Computed values

According to r2SCAN+rVV10, CHF3/H(1 ML, fcc)/Ru(0001) (coverage 0.99 per nm², intact) has a smallest interatomic distance between non-bonded adsorbate H and surface Ru atoms of 3.27 Å, a maximum change in C–F bond length upon adsorption of 0.003 Å and a maximum change in C–H bond length upon adsorption of 0.002 Å.